Calculated properties

r2SCAN run on Tb on AlGaN2(0001) finished: interface energy = -2.03 J/m²
r²SCAN+rVV10 run on Pbcn Mo2C(010) on Pnma Ca2GeO4(100) (remark: this method failed a lab check: work of separation) finished: work of separation = 1.31 J/m²
r²SCAN+rVV10 run on cubic Nb (110) on a monoclinic ScTaO4 (010) substrate finished: shortest distance across = 2.19 Å, interface dipole = 0.97 eV
r2SCAN run on H_i at the CoSi2(001)/Si0.5Ge0.5(001) interface, 0.81×10¹⁴ per cm² (remark: a nearly equal site gives another shift; an idealized interface; this method failed its lab check) finished: shift of the electron barrier (doped less clean) = 0.07 eV
r2SCAN run on Fe/Pb metal–metal heterointerface finished: interface energy = 1.024 J/m², work of separation = 1.804 J/m²
r2SCAN run on Ti2Ga on a c-BN (110) substrate finished: interface energy = 2.27 J/m²
r²SCAN+rVV10 with HSE06 band edges run on LaAlO3 (11−20) covered by CuAu (101) finished: electron barrier = 1.84 eV
r²SCAN with hybrid band edges run on a-B0.6Hf0.4O1.7 on 4H-SiC (remark: a learned potential made the glass) finished: hole barrier = 2.846 eV
r2SCAN run on PtGe on an AlN (000-1) substrate finished: interface energy = 1.83 J/m²
r²SCAN+rVV10 run on P4/mmm TiAl(110) on I-4 ZnIn2Se4(100) (remark: this method failed a lab check: work of separation) finished: work of separation = 1.50 J/m²
r²SCAN+rVV10 run on K-terminated KMgF3 (001) covered by Rh (111) (remark: this method failed a lab check: a work of adhesion's change between two substrates) finished: work of separation = 0.39 J/m², work of adhesion (at most twice the metal's surface energy) = 0.39 J/m², contact angle = 149 degrees
r²SCAN+rVV10 run on baddeleyite-type ZrO2 (−111) covered by Sr (111) (remark: this method failed its lab check) finished: work of separation = 1.06 J/m², work of adhesion (at most twice the metal's surface energy) = 0.86 J/m², contact angle = 0 degrees